Computed values

At the r²SCAN+rVV10 level, PtVSbS₆ (P2/c, No. 13) shows a net magnetic moment of 0.0 μB per atom.
According to r²SCAN+U, Cr₂TcO₆ (P4₂/mnm, No. 136) has a net magnetic moment of 0.8 μB per atom.
At the r²SCAN+U+rVV10 level, Bi₂NiO₅ (Pbam, No. 55) shows a net magnetic moment of 0.0 μB per atom.
At the r²SCAN+rVV10 level, CdSn2As2 (I41/amd) shows a net magnetic moment of 0.0 μB per atom.
According to r²SCAN+rVV10, TiSeF₈ (Pna2₁, No. 33) has a net magnetic moment of 0.0 μB per atom.
At the r²SCAN+U level, IrVO3 (Pm) (remark: the magnetic order is undecided) shows a net magnetic moment of 0.2 μB per atom.
According to r2SCAN, Pd₃Ge₂O₅ (P321, No. 150) has a net magnetic moment of 0.0 μB per atom.
According to r2SCAN, Mn2Ni (Pnma) has a net magnetic moment of 0.0 μB per atom.
According to r²SCAN+U, PrEuTiO₄ (P2₁, No. 4) (remark: 4f moments left out; the magnetic order is undecided) has a net magnetic moment of 1.1 μB per atom.
At the r²SCAN+rVV10 level, Mg₂(SO₄)S (P2₁2₁2₁, No. 19) shows a net magnetic moment of 0.0 μB per atom.
At the r²SCAN+rVV10 level, ZnRuF7 (C2/c) shows a net magnetic moment of 0.0 μB per atom.
According to r2SCAN, MnFeGe₂ (Pmm2, No. 25) (remark: the magnetic order is undecided) has a net magnetic moment of 0.0 μB per atom.
At the r2SCAN level, Pd₃Te₂ (R32, No. 155) shows a net magnetic moment of 0.0 μB per atom.
According to r²SCAN+rVV10, TiP3N6 (P21) has a net magnetic moment of 0.0 μB per atom.
According to r²SCAN+rVV10, Pt₃S₂ (Pnnm, No. 58) has a net magnetic moment of 0.0 μB per atom.
At the r2SCAN level, CoNiIr₂ (I4̄m2, No. 119) shows a net magnetic moment of 0.0 μB per atom.
According to PBEsol, Co2AlS4 (Fd-3m) has a net magnetic moment of 0.0 μB per atom.
At the r2SCAN level, NaSrVO4 (Cmcm) shows a net magnetic moment of 0.0 μB per atom.
At the MS2 level, YCu₂ (Imma, No. 74) shows a net magnetic moment of 0.0 μB per atom.
According to r²SCAN+rVV10, Mg₁₀MnBi₆Te₂ (P3m1, No. 156) has a net magnetic moment of 0.0 μB per atom.
At the r²SCAN+rVV10 level, PdCrSe₃ (P2₁/c, No. 14) shows a net magnetic moment of 0.5 μB per atom.
At the r²SCAN+D4 level, C₁₅H₇N₅Se (P2₁, No. 4) shows a net magnetic moment of 0.0 μB per atom.
At the r2SCAN level, YRh(BO3)2 (R-3) shows a net magnetic moment of 0.0 μB per atom.
At the r2SCAN level, CoIr₂S₄ (Fd3̄m, No. 227) shows a net magnetic moment of 0.0 μB per atom.
According to r²SCAN+rVV10, VPdCuP2 (P21/m) has a net magnetic moment of 0.0 μB per atom.
According to r2SCAN, La₂CoZn₄ (P4/nmm, No. 129) has a net magnetic moment of 0.0 μB per atom.
At the r²SCAN+rVV10 level, MoMn₃AlAs₄ (C2/m, No. 12) (remark: the magnetic order is undecided) shows a net magnetic moment of 1.3 μB per atom.
According to r2SCAN, Ti₂NbAl (Pm, No. 6) has a net magnetic moment of 0.0 μB per atom.
At the r2SCAN level, InTiO (P4/nmm, No. 129) shows a net magnetic moment of 0.0 μB per atom.
At the r2SCAN level, NaZnAl₂N₃ (P6₃/mmc, No. 194) shows a net magnetic moment of 0.0 μB per atom.
According to r2SCAN, Sr₃La₂Sb₄ (P2₁/c, No. 14) has a net magnetic moment of 0.0 μB per atom.
According to r2SCAN, TiTcO4 (I41md) has a net magnetic moment of 0.0 μB per atom.